Computed values

cubic Laves phase LaAl2, neutral N_i defect, Al-rich environment, 24 atoms per supercell by PET-MAD-S 1.6 (machine-learned potential) -> ΔEf -1.28 eV
RuPt [P4/nmm], (110) surface, 7.6 Å film by WC -> work function φ 5.16 eV
TiRu2Al [P4/mmm] by r2SCAN+rVV10 -> electronic density of states near the Fermi level (within about 0.4 eV) 0.598 states/eV per atom
Ca6NiRhCu2 [Pm] by MS-PBEl (remark: doubtful: it includes the strain energy of another functional's geometry) -> formation enthalpy -0.06 eV atom⁻¹
Mg2Au3Cu [Cmmm] by WC (remark: doubtful) -> electronic density of states near the Fermi level (within about 0.4 eV) 0.258 states/eV per atom
Sr2Ti2Bi2OF2 [I4/mmm] by DFT-HSE06 -> calculated band gap Eg 0.00 eV
Ti3In2 [R-3m] by TM -> net magnetization 0.27 Bohr magnetons per atom
K2HgGeSe4 [I-42m] by HISS -> electron effective mass m* 0.43 m₀
Pd9Au2Zn [P4/mmm], Co_Pd defect (site 1 of 4), on 1 of 18 sublattice sites by DFT-HSE06 (remark: doubtful: it includes the strain energy of another functional's geometry) -> substitution energy E_sub -1.01 eV
Ti3V2N4 (110) [C2/m], film thickness 11.1 Å by vdW-DF3-opt1 -> electronic density of states near the Fermi level (within about 0.2 eV) 0.512 states/eV per atom
ordered In2S1.5Se1.5 [Pm] by sX-LDA -> calculated lowest direct bandgap 0.976 eV
K2Ag2GeSe4 [Fddd] by DFT-HSE06 -> calculated lowest direct bandgap 2.198 eV